DFT results

[rigid-ion Morse (force field)] Li4SiGeO6 in Cm: volume = 11 Å³/atom